First-principles data

We ran DFT-r2SCAN on interfacial diffusion of Cu at the Rh(111)/β-Si3N4(0001) coincidence interface (coincidence-site match of 25:3 surface cells, θ = 30°, Si3N4 strain 2%, 2%) (remark: this method missed its lab check; an idealized interface) and found that its relative energy of substitutional Cu, referenced to the most stable Cu state there is 0.00 eV, its energy of the Cu_Rh–V_Rh pair relative to the most stable Cu state there is 0.88 eV and its relative stability of the Cu interstitial/interstitialcy (energy above the lowest-energy Cu state there) is 0.92 eV.
When Cu migration in bulk Rh is calculated with DFT-PBEsol (remark: the same calculation in r2SCAN missed its lab check), the relative energy of substitutional Cu, referenced to the most stable Cu state there is 0.00 eV and the energy of the Cu_Rh–V_Rh pair relative to the most stable Cu state there is 2.02 eV.
We ran RPBE on diffusion of copper along the Σ3 (112)[1-10] symmetrical tilt grain boundary in face-centered cubic iridium (remark: the same calculation in r2SCAN missed its lab check) and found that its relative energy of substitutional Cu, referenced to the most stable Cu state there is 0.00 eV, its energy of the Cu_Ir–V_Ir pair relative to the most stable Cu state there is 1.41 eV and its relative stability of the Cu interstitial/interstitialcy (energy above the lowest-energy Cu state there) is 2.32 eV.